Calculated properties

We ran HSE06 on r2SCAN geometries on a Zn atom (bonded to 4 O; to 3 O without the defect; 2.71 Å from the defect) at interstitial H (charge -1; as a hydroxyl; nearest metals Zn at 2.6 Å, Zn at 2.7 Å, In at 2.7 Å, Ga at 3.1 Å and Ga at 3.3 Å) in non-crystalline InGaZnO4 (remark: such values missed their lab check; a learned potential made the glass; metals trap two of the electrons, and in HSE06 such forms are almost never as stable as charge +1; includes a lasting rearrangement of the glass) and found that its ⁶⁷Zn quadrupolar coupling constant C_Q is 36.2 MHz.